- α-cristobalite SiO2(101) with 4.9 single silanols per nm², reaction O-H* + Y(MeCp)3 → O-Y(MeCp)2* + MeCpH (first ligand exchange), 1.63 nm² cell: r2SCAN+rVV10 H-C distance at the transition state (a bond that the reaction forms) 1.36 Å, Y-O distance at the transition state (a bond that the reaction forms) 2.30 Å, O-H distance at the transition state (a bond that the reaction breaks) 1.28 Å, Y-C distance at the transition state (a bond that the reaction breaks, shortest of 5) 2.75 Å, Y-C distance at the transition state (a bond that the reaction breaks, longest of 5) 3.06 Å, lower bound on the transition state's imaginary frequency 1109 cm-1